First-principles data

HISS predicts that interstitial H in amorphous In-Si oxide (In:Si = 5:1) (mean over sites) (remark: a learned potential made the glass; leaves out levels buried in the valence band, so may be too shallow) has an EKS − E_CBM for the occupied H level, q = -1 of -2.79 eV.